First-principles data

Q: What does HSE06 + one-dimensional multiphonon theory give for a Pd-on-Ga substitution in monoclinic gallia (6-fold O-coordinated Ga site, mean distance 2.00 Å, total magnetic moment 0 μB for q = +1 and 1 μB for q = 0) (remark: from an extrapolated curve; other routes probably dominate; depends on where the coupling is taken; such values missed their lab check badly, and real capture can be far faster)?
A: The σn(T = 300 K) for direct multiphonon capture of an electron at a defect of charge +1 is 8.7e-16 cm², the σn(T = 150 K) for direct multiphonon capture of an electron at a defect of charge +1 is 1.4e-15 cm², the σn(T = 450 K) for direct multiphonon capture of an electron at a defect of charge +1 is 7.6e-16 cm², the direct multiphonon electron capture coefficient at 300 K for the defect in charge state +1 is 2e-08 cm³/s and the activation energy of the electron capture cross-section near 300 K, charge state +1 is -0.01 eV.

Task: estimate the r2SCAN+rVV10 on rescaled r2SCAN geometries result for F trapped at a vacancy of Si in cubic nickel disilicide (NiSi2) in Fm-3m (F coordinated by 1 Si and 1 Ni, vacancy formation energy included, F referenced to F2 gas and removed Si to elemental Si) (remark: not checked against measurements).
Answer: E_sol (no ZPE) -1.24 eV and energy of solution corrected for zero-point vibrations using r2SCAN frequencies -1.21 eV